DFT results

With HSE06, we obtain for ScSnH (space group P-6m2) a calculated band gap of 0.00 eV. Calculations on Na₈Li₁₆In₄₈N (space group C2/m) (no spin) with r2SCAN yield a calculated band gap of 0.00 eV.